Simulation summary

α-cristobalite SiO2(101) with 4.9 single silanols per nm², C atom (bonded to 3 C and Y; one of 3 alike) of intact adsorbed Y(MeCp)3, coverage 0.61 per nm² by PBEsol ΔSCF on r²SCAN+rVV10 geometries (remark: not checked against measurements) => core-level C 1s binding-energy shift (relative to C bonded to 3 C and Y in gaseous Y(MeCp)3) -0.51 eV